Computed values

At the DFT (PBEsol) level, a 2D sheet of Y₄C₄IBr₃ shows a ⟨dNN⟩ of 2.183 Å, a thickness d from the bottommost to the topmost atom of 6.831 Å, a lattice parameter a of 3.755 Å, a b lattice parameter of 6.964 Å, a mean interatomic distance between iodine and its 3 nearest neighbouring atoms of 3.097 Å and a mean interatomic distance between bromine and its 3 nearest neighbouring atoms of 2.908 Å.
At the r2SCAN meta-GGA level, the (110) surface of Ti2ZrCN2 [I4mm] (4.4 Å film) shows a ⟨dNN⟩ of 2.083 Å, a geometric slab thickness excluding atomic radii of 2.310 Å and a closest atom–atom distance of 2.035 Å.
At the DFT (PBE) level, the (100) facet of GdPd₂P₂ [No. 139] (6.2 Å slab) shows a ⟨dNN⟩ of 2.468 Å, a geometric slab thickness excluding atomic radii of 4.336 Å and a closest atom–atom distance of 2.185 Å.
At the DFT (PBEsol) level, the (0001) facet of C40 tantalum disilicide [No. 181] (4.4 Å slab) shows a ⟨dNN⟩ of 2.561 Å, a geometric slab thickness excluding atomic radii of 2.398 Å and a closest atom–atom distance of 2.561 Å.
At the r2SCAN meta-GGA level, the (001) surface of rock-salt AgCl [Fm-3m] (11.1 Å film) shows a ⟨dNN⟩ of 2.739 Å, a geometric slab thickness excluding atomic radii of 8.483 Å and a closest atom–atom distance of 2.712 Å.
According to DFT (PBEsol), the (010) surface of TaNb2N3 [Cm] (5.9 Å film) has a ⟨dNN⟩ of 2.097 Å, a geometric slab thickness excluding atomic radii of 4.239 Å and a closest atom–atom distance of 2.026 Å.
According to DFT (PBE), the (100) facet of Sc₄AlN₅ [No. 12] (9.1 Å slab) has a ⟨dNN⟩ of 2.048 Å, a geometric slab thickness excluding atomic radii of 7.743 Å and a closest atom–atom distance of 1.885 Å.
According to DFT (PBE), the (10-10) facet of hcp ruthenium (9.4 Å slab) has a ⟨dNN⟩ of 2.619 Å, a geometric slab thickness excluding atomic radii of 7.604 Å and a closest atom–atom distance of 2.598 Å.